Computed values

Formula	Space group	Case	Functional	Remark	Result
monoclinic Mn4SrO8	No. 12	-	r²SCAN	-	volume per atom 13.7 Å3/atom
tetragonal Ba4Sb2O	No. 107	-	r2SCAN+rVV10	-	total magnetic moment per atom 0.00 μ_B/atom
Ac2InTe	Cmcm	-	r²SCAN	-	formation enthalpy -1.21 eV atom⁻¹
monoclinic Ga2Mn3O8	No. 12	-	HSEsol	-	maximum local magnetic moment 3.26 Bohr magnetons; magnetization 0.00 T; energy of the lowest non-ferromagnetic order relative to the ferromagnetic state -34 meV per magnetic atom
orthorhombic Pt2Rh	No. 71	-	r²SCAN	-	elastic shear modulus 99 GPa; Young's modulus 263 GPa
tetragonal Sn2Zn2Eu	No. 129	-	r2SCAN+rVV10	the magnetic order is undecided	total magnetic moment per atom 0.00 μ_B/atom
cubic Nb3Hf3N	No. 227	-	r²SCAN	-	computed band gap Eg 0.00 eV
tetragonal Zr3As	No. 86	(100)-oriented surface	r2SCAN+rVV10	-	surface energy 2.07 J/m^2
orthorhombic Ga6Co5	No. 71	-	GGA-PBEsol	-	ρ_calc 8.83 g/cm³; E_hull (compound itself excluded from the hull) 5 meV/atom; density of states at the Fermi level 0.49 per eV per atom
trigonal BiGeTe3	No. 162	-	r2SCAN+D4	-	volume per atom 34.5 Å3/atom
triclinic GaAg16Y15Se32	No. 1	-	HSE	-	volume per atom 24.9 Å3/atom
Rb4YBi(IO3)10	C2	-	r2SCANh	-	total magnetic moment per atom 0.00 μ_B/atom